When Mn2NiCu2 [P4_2/m] is calculated with r2SCAN meta-GGA, the maximum local magnetic moment is 3.67 μ_B, the saturation magnetization is 0.00 T, the abs(P(EF)) is 0.00 % and the energy change from FM to the most stable non-FM ordering is -86 meV per magnetic atom.
We ran r2SCAN meta-GGA on MgCrN2 [Pna2_1] and found that its maximum local magnetic moment is 1.69 μ_B, its saturation magnetization is 0.50 T, its abs(P(EF)) is 100 % and its energy change from FM to the most stable non-FM ordering is 46.9 meV per magnetic atom.
When Nb5Fe3 [C2/m] is calculated with r2SCAN meta-GGA, the maximum local magnetic moment is 2.43 μ_B, the saturation magnetization is 0.00 T, the abs(P(EF)) is 0.00 % and the energy change from FM to the most stable non-FM ordering is -14 meV per magnetic atom.
When Fr4MnCl6 [P4/m] is calculated with r2SCAN+U+rVV10, the maximum local magnetic moment is 4.38 μ_B, the saturation magnetization is 0.00 T and the energy change from FM to the most stable non-FM ordering is -19 meV per magnetic atom.
When CuMgCrTe3 [P3m1] is calculated with r2SCAN+rVV10 (remark: the magnetic order is undecided), the maximum local magnetic moment is 3.43 μ_B, the saturation magnetization is 0.25 T, the abs(P(EF)) is 61 % and the energy change from FM to the most stable non-FM ordering is 0.0 meV per magnetic atom.
When Mn5GeO12 [Cmmm] is calculated with r2SCAN+U, the maximum local magnetic moment is 2.54 μ_B, the saturation magnetization is 0.00 T and the energy change from FM to the most stable non-FM ordering is -25.9 meV per magnetic atom.
When Zr3Fe3BeSi2 [P-62m] is calculated with r2SCAN meta-GGA (remark: the magnetic order is undecided), the maximum local magnetic moment is 2.65 μ_B, the saturation magnetization is 0.55 T and the abs(P(EF)) is 19 %.
We ran r2SCAN meta-GGA on Sr3VO6 [Cmc2_1] and found that its maximum local magnetic moment is 0.46 μ_B, its saturation magnetization is 0.00 T and its energy change from FM to the most stable non-FM ordering is -7 meV per magnetic atom.
When Sn4C [P-3m1] is calculated with r2SCAN meta-GGA (remark: the magnetic order is undecided), the maximum local magnetic moment is 0.20 μ_B, the saturation magnetization is 0.01 T and the abs(P(EF)) is 3 %.
We ran r2SCAN+U on FeIn2AlO6 [Ibca] and found that its maximum local magnetic moment is 3.99 μ_B, its saturation magnetization is 0.00 T and its energy change from FM to the most stable non-FM ordering is -11 meV per magnetic atom.
When PuCuHg [P-62m] is calculated with r2SCAN meta-GGA, the maximum local magnetic moment is 5.08 μ_B, the saturation magnetization is 0.00 T, the abs(P(EF)) is 0.00 % and the energy change from FM to the most stable non-FM ordering is -36 meV per magnetic atom.
When FeNbO2F4 [P2_1] is calculated with r2SCAN+U+rVV10, the maximum local magnetic moment is 4.07 μ_B, the saturation magnetization is 0.00 T and the energy change from FM to the most stable non-FM ordering is -93 meV per magnetic atom.
We ran r2SCAN+U on CaLaCoRuO6 [P2_1] and found that its maximum local magnetic moment is 2.55 μ_B, its saturation magnetization is 0.00 T and its energy change from FM to the most stable non-FM ordering is -41 meV per magnetic atom.
We ran r2SCAN meta-GGA on Ba2SrNb2As4 [C2/m] (remark: the magnetic order is undecided) and found that its maximum local magnetic moment is 0.23 μ_B, its saturation magnetization is 0.00 T, its abs(P(EF)) is 0.00 % and its energy change from FM to the most stable non-FM ordering is -2.6 meV per magnetic atom.
When ScNi5 [P6/mmm] is calculated with r2SCAN meta-GGA, the maximum local magnetic moment is 0.52 μ_B, the saturation magnetization is 0.30 T, the abs(P(EF)) is 51 % and the energy change from FM to the most stable non-FM ordering is 24 meV per magnetic atom.
We ran GGA-PBEsol on ScHf4CoPd14 [P4/m] (remark: the magnetic order is undecided) and found that its maximum local magnetic moment is 0.71 μ_B, its saturation magnetization is 0.02 T, its abs(P(EF)) is 61 % and its energy change from FM to the most stable non-FM ordering is 0.0 meV per magnetic atom.
We ran r2SCAN meta-GGA on Sr3V2MoGe3 [Pmmn] and found that its maximum local magnetic moment is 1.50 μ_B, its saturation magnetization is 0.00 T and its energy change from FM to the most stable non-FM ordering is -88 meV per magnetic atom.
We ran r2SCAN meta-GGA on Ba7Gd3Y3PtTe12 [R3] (remark: the magnetic order is undecided) and found that its maximum local magnetic moment is 7.09 μ_B, its saturation magnetization is 0.08 T, its abs(P(EF)) is 41 % and its energy change from FM to the most stable non-FM ordering is -15.2 meV per magnetic atom.
When BiRuF7 [P-1] is calculated with r2SCAN+rVV10, the maximum local magnetic moment is 1.13 μ_B, the saturation magnetization is 0.00 T and the energy change from FM to the most stable non-FM ordering is -1 meV per magnetic atom.
We ran r2SCAN meta-GGA on Ag2Ir2O5 [C2/m] and found that its maximum local magnetic moment is 0.42 μ_B, its saturation magnetization is 0.00 T and its energy change from FM to the most stable non-FM ordering is -6 meV per magnetic atom.
We ran r2SCAN meta-GGA on LuIrO4 [C2/m] and found that its maximum local magnetic moment is 0.66 μ_B, its saturation magnetization is 0.00 T and its energy change from FM to the most stable non-FM ordering is -25 meV per magnetic atom.
When La2FeS4 [P21/m] is calculated with HSE06+D3, the maximum local magnetic moment is 3.33 μ_B, the saturation magnetization is 0.00 T and the energy change from FM to the most stable non-FM ordering is -65 meV per magnetic atom.
When RuTcO4 [P-421m] is calculated with SCAN, the maximum local magnetic moment is 1.47 μ_B and the saturation magnetization is 0.00 T.
When MgTa2Mn [C2/m] is calculated with r2SCAN meta-GGA, the maximum local magnetic moment is 3.40 μ_B, the saturation magnetization is 0.00 T, the abs(P(EF)) is 0.00 % and the energy change from FM to the most stable non-FM ordering is -177 meV per magnetic atom.